Simulation summary

r2SCAN+D3(BJ) predicts that monoclinic GaBiIn2S6 (space group Cm) (remark: doubtful: the cell and its end members may not have kept one structure) has an E_mix (ref. BiInS3 and GaInS3, both Cmc21) of 84.44 meV atom⁻¹.